First-principles data

[DFT (PBEsol)] perovskite lanthanum indate: ΔE_f = -2.6 eV atom⁻¹